Si_P at the Ga-core Lomer edge dislocation in gallium monophosphide (GaP) (F-43m, cubic) (Burgers vector 1/2⟨110⟩, line along ⟨110⟩, glide plane (001), core structure: 5/7 ring, one defect per 15.4 Å of line) was studied in r2SCAN (remark: the crystal between the cell's cores is strongly sheared), where its nearest-neighbor distance of Si in bulk, q = -1 equals 2.35 Å and its q_Löwdin(Si), bulk, defect charge -1 equals -0.08 e.